Calculations on AgF2 [I4/mcm] with r2SCAN yield a magnetic moment per atom of 0.00 μB per atom.
Calculations on half-Heusler TiPdSn [F-43m] with PBE yield a magnetic moment per atom of 0.00 μB per atom.
With r2SCAN, we obtain for CdHg4Pb2F10 [No. 129] a magnetic moment per atom of 0.00 μB per atom.
Calculations on Co3Ba3O8 [No. 11] with r2SCAN+U yield a magnetic moment per atom of 0.00 μB per atom.
Calculations on W2FeB2 [P4/mbm] with PBEsol (remark: the magnetic order is undecided) yield a magnetic moment per atom of 0.33 μB per atom.
Calculations on SbSBr [No. 166] with rev-vdW-DF2 yield a magnetic moment per atom of 0.00 μB per atom.
Calculations on hexagonal ZrBaSe3 [No. 194] with r2SCAN+D3 yield a magnetic moment per atom of 0.00 μB per atom.
With r2SCAN+rVV10, we obtain for KCrSnS4 [P21/m] a magnetic moment per atom of 0.00 μB per atom.
With r2SCAN, we obtain for Cu2S [No. 96] a magnetic moment per atom of 0.00 μB per atom.
Calculations on RbGeCl3 [No. 160] with r2SCAN+rVV10 yield a magnetic moment per atom of 0.00 μB per atom.
Calculations on Ca3AsN [Pm-3m] with r2SCANh yield a magnetic moment per atom of 0.00 μB per atom.
Calculations on VCrH3 [Cm] with r2SCAN yield a magnetic moment per atom of 0.00 μB per atom.
With r2SCAN, we obtain for InCd2CuSe4 [No. 121] a magnetic moment per atom of 0.00 μB per atom.
Calculations on SrFeON [I212121] with r2SCAN yield a magnetic moment per atom of 0.00 μB per atom.
Calculations on OsRuSrO6 [No. 149] with r2SCAN yield a magnetic moment per atom of 0.00 μB per atom.
Calculations on Tl2CuCoCl6 [Cmc21] with r2SCAN+U yield a magnetic moment per atom of 0.00 μB per atom.
Calculations on GaCu3K2Te4 [No. 21] with r2SCAN yield a magnetic moment per atom of 0.00 μB per atom.
With r2SCAN+U, we obtain for RuCrSr2O6 [No. 123] a magnetic moment per atom of 0.00 μB per atom.
Calculations on GaY3Te6 [No. 43] with r2SCAN+rVV10 yield a magnetic moment per atom of 0.00 μB per atom.
Calculations on VNi2O4F [No. 141] with r2SCAN+U yield a magnetic moment per atom of 0.00 μB per atom.
Calculations on AlTlSi2Te6 [No. 1] with r2SCAN+rVV10 yield a magnetic moment per atom of 0.00 μB per atom.
Calculations on ThZrO4 [P2/c] with HSE06 yield a magnetic moment per atom of 0.00 μB per atom.
With r2SCAN+rVV10, we obtain for RbCoGe2O6 [P-31m] a magnetic moment per atom of 0.00 μB per atom.
Calculations on ZrBr [No. 187] with PBE yield a magnetic moment per atom of 0.00 μB per atom.
With r2SCAN, we obtain for YLuF6 [No. 2] a magnetic moment per atom of 0.00 μB per atom.
Calculations on KMn2HS2 [P4/mmm] with r2SCAN yield a magnetic moment per atom of 0.00 μB per atom.
With r2SCAN, we obtain for BaSrC2O6 [No. 167] a magnetic moment per atom of 0.00 μB per atom.
With r2SCAN, we obtain for KCuF4 [P-62m] a magnetic moment per atom of 0.00 μB per atom.
Calculations on AlBa2H7 [No. 15] with r2SCAN yield a magnetic moment per atom of 0.00 μB per atom.
Calculations on VTlF3 [No. 221] with r2SCAN+rVV10 yield a magnetic moment per atom of 0.00 μB per atom.
With r2SCANh, we obtain for LaLiOS [No. 129] a magnetic moment per atom of 0.00 μB per atom.
Calculations on Mg2FeOsO6 [R3] with r2SCAN yield a magnetic moment per atom of 0.20 μB per atom.